Simulation summary

compound & space group & method & average volume per atom [A^3/atom] \\
\hline
Be17Hf2 & R-3m & r2SCAN meta-GGA & 9.2 \\
Ca3La3O12Os2 & P1 & r2SCAN meta-GGA & 13.6 \\
Ca3GeSe2S2 & Cm & r2SCAN+rVV10 & 24.3 \\
KN9W6 & P-62m & r2SCAN meta-GGA & 13.2 \\